Compound  Case  Functional  Remark  Result
initially clean Si(111)-(2×2) adatom–rest-atom surface after adsorption of 10.4 I atoms per nm²  1.53 nm² cell  r2SCAN+rVV10  a rebuilt layer, which a real surface needn't reach  mean q_Bader(Si) before modification, lifted surface Si bonded to 4 added I atoms 0.13 e; average Bader atomic charge after the modification, for lifted surface Si bonded to 4 of the added I 1.41 e
pristine hexagonal-phase La₂O₃(0001) slab after HCl adsorption at 7.5 per nm²  1.20 nm² cell  r2SCAN+rVV10  a rebuilt layer, which a real surface needn't reach  mean net atomic charge (Bader) before modification, surface O that gains 1 added H neighbors -1.39 e; mean QTAIM (Bader) atomic charge of surface O in the modified surface, 1 added H attached -1.33 e; ⟨d(O–La)⟩ of the intact back bonds before modification for surface O bonded to 1 of the added H atoms 2.468 Å; dbb(O–La), mean over intact back bonds, after modification, surface O bonded to 1 added H 2.555 Å
initially clean InP(110) after adsorption of 10.9 I atoms per nm²  1.47 nm² cell  r2SCAN+rVV10  a rebuilt layer, which a real surface needn't reach  mean q_Bader(P) before modification, lifted surface P bonded to 1 added I atoms -0.82 e; average Bader atomic charge after the modification, for lifted surface P bonded to 1 of the added I -0.10 e; average length of the intact P–In back bonds before surface modification (lifted surface P bonded to 1 added I) 2.509 Å; avg. P–In backbond length, post-modification (intact bonds only, raised surface P with 1 added I attached) 2.553 Å
initially clean bixbyite In₂O₃(111) with 6.8 adsorbed H atoms per nm²  1.78 nm² cell  r2SCAN+rVV10  a rebuilt layer, which a real surface needn't reach; electrons probably enter the slab's conduction band, so it's sensitive to the cell and method  mean q_Bader(In) before modification, lifted surface In bonded to 1 added H atoms 1.89 e; average Bader atomic charge after the modification, for lifted surface In bonded to 1 of the added H 0.33 e
initially bare amorphous InGaZnO4, after replacing 7.7 O per nm² by S  1.16 nm² cell  r2SCAN+rVV10  a rebuilt layer, which a real surface needn't reach; one patch of a glass that a learned potential made; the slab may be too thin  mean net atomic charge (Bader) before modification, surface In that gains 1 added S neighbors 1.93 e; mean QTAIM (Bader) atomic charge of surface In in the modified surface, 1 added S attached 1.78 e; ⟨d(In–O)⟩ of the intact back bonds before modification for surface In bonded to 1 of the added S atoms 2.154 Å; dbb(In–O), mean over intact back bonds, after modification, surface In bonded to 1 added S 2.159 Å
AlN(0001) with every outermost Al singly capped (NH₂:NH₃ = 3:1), after adsorptive uptake of 8.0 HCl nm⁻²  1.00 nm² cell  r2SCAN+rVV10  the polar slab has an unscreened field  mean q_Bader(N) before modification, lifted surface N bonded to 2 added H atoms -1.52 e; average Bader atomic charge after the modification, for lifted surface N bonded to 2 of the added H -1.14 e
hydroxylated α-Al2O3(1-102), with 4.1 terminal OH and 4.1 bridging OH per nm², after replacing 8.2 OH per nm² by Br  1.22 nm² cell  r2SCAN+rVV10  a rebuilt layer, which a real surface needn't reach; the starting surface has a lower form  mean q_Bader(Al) before modification, lifted surface Al bonded to 2 added Br atoms 2.58 e; average Bader atomic charge after the modification, for lifted surface Al bonded to 2 of the added Br 2.50 e
initially clean GaN(101̄0) after adsorption of 12.2 H atoms per nm²  0.99 nm² cell  r2SCAN+rVV10  -  mean net atomic charge (Bader) before modification, surface N that gains 1 added H neighbors -1.59 e; mean QTAIM (Bader) atomic charge of surface N in the modified surface, 1 added H attached -1.49 e; ⟨d(N–Ga)⟩ of the intact back bonds before modification for surface N bonded to 1 of the added H atoms 1.858 Å; dbb(N–Ga), mean over intact back bonds, after modification, surface N bonded to 1 added H 1.953 Å
H-covered 4H-SiC(0001) face (H:Si = 1:1 in the top layer) after 3.1 H per nm² are replaced by Br  0.98 nm² cell  r2SCAN+rVV10  on the hexagonally stacked one of this polytype's two terraces  mean net atomic charge (Bader) before modification, surface Si that gains 1 added Br neighbors 2.87 e; mean QTAIM (Bader) atomic charge of surface Si in the modified surface, 1 added Br attached 2.86 e; ⟨d(Si–C)⟩ of the intact back bonds before modification for surface Si bonded to 1 of the added Br atoms 1.879 Å; dbb(Si–C), mean over intact back bonds, after modification, surface Si bonded to 1 added Br 1.870 Å
Cu₂O(111) (initially clean) + 0.8 HCl(ads) per nm²  1.24 nm² cell  r2SCAN+rVV10  a rebuilt layer, which a real surface needn't reach; its electronic state is in doubt  mean net atomic charge (Bader) before modification, surface Cu that gains 1 added Cl neighbors 0.65 e; mean QTAIM (Bader) atomic charge of surface Cu in the modified surface, 1 added Cl attached 0.58 e; mean d(Cu–Cu) of intact back bonds, pre-modification, surface Cu receiving 1 added Cl 2.875 Å; mean Cu–Cu back-bond length after modification, intact back bonds of surface Cu bonded to 1 added Cl 3.242 Å
initially bare MgO(100) with 5.7 O per nm² removed and 2 Br put in place of each  1.41 nm² cell  r2SCAN+rVV10  a rebuilt layer, which a real surface needn't reach  mean q_Bader(Mg) before modification, lifted surface Mg bonded to 5 added Br atoms 1.74 e; average Bader atomic charge after the modification, for lifted surface Mg bonded to 5 of the added Br 1.72 e; average length of the intact Mg–O back bonds before surface modification (lifted surface Mg bonded to 5 added Br) 2.098 Å; avg. Mg–O backbond length, post-modification (intact bonds only, raised surface Mg with 5 added Br attached) 2.058 Å
Ge(110), with one H on each top Ge atom, after replacing 4.4 H per nm² by Cl  1.36 nm² cell  r2SCAN+rVV10  -  mean net atomic charge (Bader) before modification, surface Ge that gains 1 added Cl neighbors 0.31 e; mean QTAIM (Bader) atomic charge of surface Ge in the modified surface, 1 added Cl attached 0.46 e; mean d(Ge–Ge) of intact back bonds, pre-modification, surface Ge receiving 1 added Cl 2.433 Å; mean Ge–Ge back-bond length after modification, intact back bonds of surface Ge bonded to 1 added Cl 2.427 Å
initially clean NiSi(010) (Pnma setting, b the shortest axis) after adsorption of 3.5 O/nm²  1.13 nm² cell  r2SCAN+rVV10  a rebuilt layer, which a real surface needn't reach; the starting surface has a lower form  mean net atomic charge (Bader) before modification, surface Si that gains 1 added O neighbors 0.29 e; mean QTAIM (Bader) atomic charge of surface Si in the modified surface, 1 added O attached 1.12 e; mean bond distance ⟨r⟩ before surface treatment for the surviving backbonds to Ni and Si of a surface Si atom to which the treatment attaches 1 O 2.365 Å; ⟨d⟩ after modification (intact back bonds to Ni and Si, surface Si with 1 added O) 2.386 Å
O-covered Ag(111) at a coverage of 6.9 O atoms/nm², starting from the clean surface  0.86 nm² cell  r2SCAN+rVV10  a rebuilt layer, which a real surface needn't reach  mean net atomic charge (Bader) before modification, surface Ag that gains 2 added O neighbors -0.02 e; mean QTAIM (Bader) atomic charge of surface Ag in the modified surface, 2 added O attached 0.44 e; mean d(Ag–Ag) of intact back bonds, pre-modification, surface Ag receiving 2 added O 2.881 Å; mean Ag–Ag back-bond length after modification, intact back bonds of surface Ag bonded to 2 added O 3.048 Å
initially bare bixbyite Y₂O₃(111) carrying 1.5 substitutional S per nm² on O sites  1.94 nm² cell  r2SCAN+rVV10  -  mean net atomic charge (Bader) before modification, surface Y that gains 1 added S neighbors 2.19 e; mean QTAIM (Bader) atomic charge of surface Y in the modified surface, 1 added S attached 2.15 e; ⟨d(Y–O)⟩ of the intact back bonds before modification for surface Y bonded to 1 of the added S atoms 2.272 Å; dbb(Y–O), mean over intact back bonds, after modification, surface Y bonded to 1 added S 2.253 Å
initially clean β-Si₃N₄(101̄0) with 4.5 H/nm² adsorbed  1.32 nm² cell  r2SCAN+rVV10  a rebuilt layer, which a real surface needn't reach  mean net atomic charge (Bader) before modification, surface Si that gains 1 added H neighbors 3.12 e; mean QTAIM (Bader) atomic charge of surface Si in the modified surface, 1 added H attached 3.13 e; ⟨d(Si–N)⟩ of the intact back bonds before modification for surface Si bonded to 1 of the added H atoms 1.644 Å; dbb(Si–N), mean over intact back bonds, after modification, surface Si bonded to 1 added H 1.730 Å
initially bare tetragonal SrTiO3(001), TiO2-ended, after replacing 9.9 O per nm² by S  1.21 nm² cell  r2SCAN+rVV10  a rebuilt layer, which a real surface needn't reach  mean q_Bader(Sr) before modification, lifted surface Sr bonded to 4 added S atoms 1.62 e; average Bader atomic charge after the modification, for lifted surface Sr bonded to 4 of the added S 1.57 e; average length of the intact Sr–O back bonds before surface modification (lifted surface Sr bonded to 4 added S) 2.648 Å; avg. Sr–O backbond length, post-modification (intact bonds only, raised surface Sr with 4 added S attached) 2.507 Å
S-covered Au(100) at a coverage of 5.9 S atoms/nm², starting from the clean surface  1.34 nm² cell  r2SCAN+rVV10  a rebuilt layer, which a real surface needn't reach  mean q_Bader(Au) before modification, lifted surface Au bonded to 2 added S atoms -0.04 e; average Bader atomic charge after the modification, for lifted surface Au bonded to 2 of the added S 0.16 e; avg. d(Au–Au) of intact backbonds before modification (lifted surface Au bound to 2 added S) 2.898 Å; average length of the intact Au–Au back bonds after surface modification, for a lifted surface Au bonded to 2 added S 2.895 Å
initially bare Co(0001), after adsorbing 1.6 Cl per nm²  0.63 nm² cell  r2SCAN+rVV10  -  mean net atomic charge (Bader) before modification, surface Co that gains 1 added Cl neighbors -0.02 e; mean QTAIM (Bader) atomic charge of surface Co in the modified surface, 1 added Cl attached 0.13 e; mean d(Co–Co) of intact back bonds, pre-modification, surface Co receiving 1 added Cl 2.442 Å; mean Co–Co back-bond length after modification, intact back bonds of surface Co bonded to 1 added Cl 2.474 Å
initially bare Cu(100), after adsorbing 7.9 S per nm²  1.01 nm² cell  r2SCAN+rVV10  -  mean net atomic charge (Bader) before modification, surface Cu that gains 2 added S neighbors -0.02 e; mean QTAIM (Bader) atomic charge of surface Cu in the modified surface, 2 added S attached 0.28 e; mean d(Cu–Cu) of intact back bonds, pre-modification, surface Cu receiving 2 added S 2.499 Å; mean Cu–Cu back-bond length after modification, intact back bonds of surface Cu bonded to 2 added S 2.529 Å
initially bare diamond(100), with symmetric dimers (2×1), after adsorbing 15.8 Cl per nm²  1.01 nm² cell  r2SCAN+rVV10  a rebuilt layer, which a real surface needn't reach; r2SCAN+rVV10's magnetism here may be an artefact  mean net atomic charge (Bader) before modification, surface C that gains 1 added Cl neighbors 0.01 e; mean QTAIM (Bader) atomic charge of surface C in the modified surface, 1 added Cl attached 0.12 e; mean d(C–C) of intact back bonds, pre-modification, surface C receiving 1 added Cl 1.511 Å; mean C–C back-bond length after modification, intact back bonds of surface C bonded to 1 added Cl 1.533 Å
rearranged form of bare monoclinic ZrO2(001), after replacing 0.9 O per nm² by S  1.07 nm² cell  r2SCAN+rVV10  -  mean net atomic charge (Bader) before modification, surface Zr that gains 1 added S neighbors 2.62 e; mean QTAIM (Bader) atomic charge of surface Zr in the modified surface, 1 added S attached 2.57 e; ⟨d(Zr–O)⟩ of the intact back bonds before modification for surface Zr bonded to 1 of the added S atoms 2.104 Å; dbb(Zr–O), mean over intact back bonds, after modification, surface Zr bonded to 1 added S 2.097 Å
anatase TiO₂(001) following replacement of oxygen by chlorine on the bare surface, 5.5 O/nm² removed and 2 Cl added per O  1.28 nm² cell  r2SCAN+rVV10  a rebuilt layer, which a real surface needn't reach; the starting surface has a lower form  mean q_Bader(Ti) before modification, lifted surface Ti bonded to 3 added Cl atoms 2.29 e; average Bader atomic charge after the modification, for lifted surface Ti bonded to 3 of the added Cl 2.13 e; average length of the intact Ti–O back bonds before surface modification (lifted surface Ti bonded to 3 added Cl) 2.195 Å; avg. Ti–O backbond length, post-modification (intact bonds only, raised surface Ti with 3 added Cl attached) 1.791 Å
O-covered Nb(110) at a coverage of 9.8 O atoms/nm², starting from the clean surface  0.92 nm² cell  r2SCAN+rVV10  -  mean net atomic charge (Bader) before modification, surface Nb that gains 2 added O neighbors -0.10 e; mean QTAIM (Bader) atomic charge of surface Nb in the modified surface, 2 added O attached 0.72 e; mean d(Nb–Nb) of intact back bonds, pre-modification, surface Nb receiving 2 added O 2.827 Å; mean Nb–Nb back-bond length after modification, intact back bonds of surface Nb bonded to 2 added O 2.860 Å